DFT results

TASK gives monoclinic PbMn2Br6 in C2/m an average electron effective mass of 0.95 m₀.
DFT-LDA gives a Bi_Mn center in orthorhombic Cd2MnHgTe4 in Pmm2 (site fraction 1/4) (remark: doubtful: the moment doesn't fit the electron count, so bands are partly filled on this k-mesh) a net spin magnetisation per cell of 4.71 Bohr magnetons and a largest local magnetic moment (spin contribution) of 4.608 Bohr magnetons.
HSE06+D3(BJ) gives V substituting for Ta (site 2 of 2) in Ta2WMoSe8 in P3m1 (1 in 6) (remark: doubtful: the cells may be in different spin or electronic states, so their differences needn't come from the stated change) a D(E) averaged from about 0.4 eV below to about 0.4 eV above EF of 0.098 states/eV per atom, a spin polarization around the Fermi energy of -38.71 % and a net spin magnetisation per cell of 5.675 Bohr magnetons.
DFT (r2SCAN) predicts that the (1 0 0) orthorhombic KCO2H surface in Cmcm (8.8 Å thick layer) has a surface formation energy of 0.32 J m⁻².
DFT (PBEsol) gives an O_N center (site 1 of 2) in hexagonal Zr4AlN3 in P63/mmc (site fraction 1/18) a substitutional energy of -1.34 eV.
hybrid DFT (HSE06) gives a Pd_Au center (site 1 of 2) in tetragonal Sr4Au3Bi in I4/mmm (site fraction 1/15) a D(E) averaged from about 0.4 eV below to about 0.4 eV above EF of 0.416 states/eV per atom.
DFT (r2SCAN) predicts that orthorhombic CrAl in Pnma (remark: doubtful: the run may have ended in a false, metastable or unconverged electronic or spin state) has a largest local magnetic moment (spin contribution) of 0.003 Bohr magnetons.
DFT (r2SCAN) predicts that a vanadium atom occupying a Si lattice site in hexagonal Nb5Si3 (site fraction 1/12) has a D(E) averaged from about 0.4 eV below to about 0.4 eV above EF of 0.640 states/eV per atom.
DFT-LDA gives a Bi_Ta center in thoreaulite (Ta2SnO6) (site fraction 1/8) (remark: doubtful) a calculated widest DOS gap near the Fermi level EF of 0.861 eV.
r²SCAN+SOC predicts that Si substituting for Sn in TiNi2Sn in Fm-3m (1 in 8) has a D(E) averaged from about 0.4 eV below to about 0.4 eV above EF of 0.604 states/eV per atom.
hybrid DFT (HSE06) gives the (100) surface of EuTiO3Cl in C2/m (9.3 Å film) a largest local magnetic moment (spin contribution) of 5.929 Bohr magnetons.
MACE-MPA-0 (machine-learned potential) gives Sc5Bi in Cmmm a mean atomic volume of 24.3 A^3/atom.
TASK predicts that a V_P⁰ center (site 4 of 5) in monoclinic Ga3Al5P5As3 in Cm (32-atom supercell) (remark: doubtful) has a net spin magnetisation per cell of 1.014 Bohr magnetons.
DFT (PBEsol) predicts that orthorhombic TaMn2Cr3 in Amm2 has a heat of formation of 0.01 eV atom⁻¹.
PET-MAD-S 1.6 (machine-learned potential) gives the (1 1 0) tetragonal HfZrTi2N4 surface in P4mm (6.6 Å thick layer) a surface formation energy of 1.36 J m⁻².
PET-OMat-S (machine-learned potential) predicts that tetragonal Ca4GeS5 in I4 has a mean atomic volume of 23.1 A^3/atom.